Computed values

DD-PBE0 on HSE06 geometries predicts that the S$_\text{O}$-Ba$_\text{Hf}$ complex in monoclinic HfO$_2$ (charge +1, spin 1/2, on the O site with 3 Hf at a mean 2.08 Å, about C1 symmetry, nucleus: S with 2 O at 1.66 to 2.02 Å, 3 Hf at 2.48 to 3.21 Å and 1 Ba at 2.84 Å, part of the defect and with the most spin) (remark: this charge is never the stable one; the sign means little, as η is near 1) has a ³³S nuclear quadrupole coupling constant of -47.8 MHz.
r²SCAN on HSE06 geometries gives the S$_\text{N}$-Mn$_\text{Ga}$ complex in GaN (charge 0, spin 5/2, about Cs symmetry, nucleus: S with 3 Ga at 2.23 to 2.25 Å and 1 Mn at 2.33 Å, part of the defect, 2.33 Å from the atom with the most spin) a ³³S nuclear quadrupole coupling constant of 7.31 MHz and a net spin within the atom's Voronoi cell of 0.086 electrons.
PBEsol on HSE06 geometries gives the S$_\text{O}$-S$_\text{O}$ complex in beta-Ga$_2$O$_3$ (C2/m, No. 12) (charge +1, spin 1/2, on the O site with 3 Ga at a mean 1.91 Å and the O site with 3 Ga at a mean 1.91 Å, about Ci symmetry, nucleus: S with 3 Ga at 2.22 to 2.36 Å and 1 S at 2.44 Å, part of the defect and with the most spin, mean of 2 alike) (remark: this charge is never the stable one) a ³³S nuclear quadrupole coupling constant of -18.4 MHz and a net spin within the atom's Voronoi cell of 0.340 electrons.
HSE gives a vanadium atom occupying a Si lattice site paired with a S atom occupying a C lattice site in 4H-SiC (P6$_3$mc, No. 186) (4H polytype, charge +1, spin 1, on the quasi-cubic site of C and the quasi-cubic site of Si, about C3v symmetry, nucleus: S with 3 Si at 2.18 Å and 1 V at 2.31 Å, part of the defect, 2.31 Å from the atom with the most spin) a ³³S nuclear quadrupole coupling constant of 7.49 MHz, an asymmetry parameter η of 0.00, a net spin within the atom's Voronoi cell of 0.031 electrons, a s-projected spin magnetization within the atom's PAW sphere of -0.004 electrons, an integrated p spin density inside the atomic PAW sphere of -0.018 electrons and an atomic d spin population ρ$_d$ (PAW sphere) of 0.017 electrons.
DD-PBE0 on HSE06 geometries predicts that Ga on Si's site next to S on O's site in alpha-quartz SiO2 (P3221) (charge 0, spin 1/2, about C1 symmetry, nucleus: S with 1 Si at 2.12 Å and 1 Ga at 2.34 Å, part of the defect and with the most spin) has a ³³S nuclear quadrupole coupling constant of -38.7 MHz and a net spin within the atom's Voronoi cell of 0.875 electrons.